Simulation summary

dried a-SiO2 with strained, exposed Si atoms and 1.4 free OH groups per nm², C atom (bonded to H, O and C) of intact adsorbed butanal, adsorbed at a surface density of 0.69 × 10¹⁴ per cm²; HSE06 ΔSCF on r²SCAN+rVV10 geometries (remark: not checked against measurements; one small patch, and a learned potential made the glass; the surface is metastable, as it has a lower form; at best metastable, as a reacted form is lower; less sure, as electrons probably drifted into a level that the hole pulls down); core-level C 1s binding-energy shift (relative to C bonded to H, O and C in gaseous butanal): 1.25 eV
adsorbate-free Ru (0001) facet, C atom (bonded to H, 2 C and Ru; one of 4 alike) of intact adsorbed tricarbonyl(1,3-cyclohexadiene)ruthenium, adsorbed at a surface density of 0.99 × 10¹⁴ per cm²; RPBE ΔSCF on r²SCAN+rVV10 geometries (remark: not checked against measurements; at best metastable, as a reacted form is lower; a charge-transfer final state, so the main line may lie higher); core-level C 1s binding-energy shift (relative to C bonded to H, 2 C and Ru in gaseous Ru(chd)(CO)3, 1.43, 1.51 and 2.22 Å from its heavy neighbours, after adding the adsorbate-free surface's work function): -1.21 eV
clean Si(100)-p(2×2) surface with asymmetric dimers, C atom (in CH3S; bonded to 3 H and S) of reacted MeSH (split into CH3S (on Si) and H (on Si)), adsorbed at a surface density of 0.85 × 10¹⁴ per cm²; HSE06 ΔSCF on r²SCAN+rVV10 geometries (remark: not checked against measurements; other products may be lower); core-level C 1s binding-energy shift (relative to C bonded to 3 H and S in gaseous MeSH): -1.50 eV
hydroxylated α-Al2O3(0001) surface with 15.3 bridging OH groups per nm², C atom (bonded to 3 H and Al) of intact adsorbed AlMeCl2, adsorbed at a surface density of 0.73 × 10¹⁴ per cm²; HSE06 ΔSCF on r²SCAN+rVV10 geometries (remark: not checked against measurements); core-level C 1s binding-energy shift (relative to C bonded to 3 H and Al in gaseous AlMeCl2): -2.63 eV
adsorbate-free Mo (110) facet, C atom (in C12H11Mo; bonded to H, 2 C and Mo, and to Mo of the surface; C-C 1.43 to 1.47 Å, C-Mo 2.47 Å, C-surface Mo 2.70 Å) of reacted Mo(C6H6)2 (split into C12H11Mo (on Mo) and H (on Mo)), adsorbed at a surface density of 0.89 × 10¹⁴ per cm²; RPBE ΔSCF on r²SCAN+rVV10 geometries (remark: not checked against measurements; other products may be lower); core-level C 1s binding-energy shift (relative to C bonded to H, 2 C and Mo in gaseous Mo(C6H6)2, after adding the adsorbate-free surface's work function): -1.18 eV
OH-terminated m-HfO2(-111) (terminal OH: 2.3 nm⁻², bridging OH: 2.3 nm⁻²), C atom (in C12H14Hf; bonded to 3 H and C; 1.1 Å above the adsorbate-free surface's top heavy atom) of the adsorbed product of the step O-H* + O-Hf(MeCp)2(OMe)* → (O)2Hf(MeCp)2* + MeOH (earlier: Hf(MeCp)2Me(OMe) binds at O-H and loses Me as CH4), adsorbed at a surface density of 0.76 × 10¹⁴ per cm²; r²SCAN ΔSCF on r²SCAN+rVV10 geometries (remark: not checked against measurements; the product may have lower forms); core-level C 1s binding-energy shift (relative to C bonded to 3 H and C in gaseous Hf(MeCp)2Me(OMe)): -0.16 eV; initial-state part of the C 1s shift (relative to C bonded to 3 H and C in gaseous Hf(MeCp)2Me(OMe)): 1.06 eV; final-state (screening) part of the C 1s shift (relative to C bonded to 3 H and C in gaseous Hf(MeCp)2Me(OMe)): -1.22 eV
adsorbate-free Ir (111) facet, C atom (bonded to O and Co, and to 3 Ir of the surface) of intact adsorbed CoCp(CO)2, adsorbed at a surface density of 0.98 × 10¹⁴ per cm²; PBEsol ΔSCF on r²SCAN+rVV10 geometries (remark: not checked against measurements; partly dissociated, with a bond stretched by over 18%; at best metastable, as a reacted form is lower); ΔBE(C 1s) vs. C bonded to O and Co in CpCo(CO)2(g), adsorbate-free work function added: -1.91 eV
bare RuAl(110), C atom (bonded to N and 2 C; C-N 1.37 Å, C-C 1.41 to 1.45 Å) of intact adsorbed benzotriazole, coverage 1.00 per nm²; PBEsol ΔSCF on r²SCAN+rVV10 geometries (remark: not checked against measurements); core-level C 1s binding-energy shift (relative to C bonded to N and 2 C in gaseous benzotriazole, 1.38, 1.40 and 1.41 Å from its heavy neighbours, after adding the adsorbate-free surface's work function): -1.40 eV